| formula | symmetry | functional | result |
|---|---|---|---|
| CaSnTi2O6 | P4/mmm | MACE-MPA-0 (machine-learned potential) | elastic stiffness constant C44 84.55 GPa |
| hexagonal ordered W0.5Mo0.5N | P63/mmc | PET-OMat-S (machine-learned potential) | elastic stiffness constant C44 209.8 GPa |
| cubic HgSr | Pm-3m | PBE+D3 | elastic stiffness constant C44 19.12 GPa; isotropic Poisson ratio (VRH) 0.260; longitudinal wave velocity of the polycrystalline aggregate 2.620 km s⁻¹; S-wave velocity of the polycrystalline material 1.492 km s⁻¹; Debye temperature from elastic wave velocities 156.8 K |
| InGaS2 | P-6m2 | PET-OMat-S+D3(BJ) (machine-learned potential) | elastic stiffness constant C44 10.77 GPa |
| BiGaO3 | R3c | MACE-MPA-0 (machine-learned potential) | elastic stiffness constant C44 36.13 GPa; isotropic Poisson ratio (VRH) 0.328; longitudinal wave velocity of the polycrystalline aggregate 4.279 km s⁻¹; S-wave velocity of the polycrystalline material 2.164 km s⁻¹; Debye temperature from elastic wave velocities 310.1 K |
| rhombohedral CoOPtSe | R3m | PET-MAD-S 1.6 (machine-learned potential) | elastic stiffness constant C44 54.28 GPa; isotropic Poisson ratio (VRH) 0.334; longitudinal wave velocity of the polycrystalline aggregate 4.941 km s⁻¹; S-wave velocity of the polycrystalline material 2.469 km s⁻¹; Debye temperature from elastic wave velocities 345.1 K |
| trigonal ordered Nb0.25Ta0.75Co2 | P3m1 | MACE-MPA-0 (machine-learned potential) | elastic stiffness constant C44 56.32 GPa |
| tetragonal AuCs2I6Tl | P4/mmm | PET-OMat-S (machine-learned potential) | elastic stiffness constant C44 1.50 GPa; isotropic Poisson ratio (VRH) 0.353 |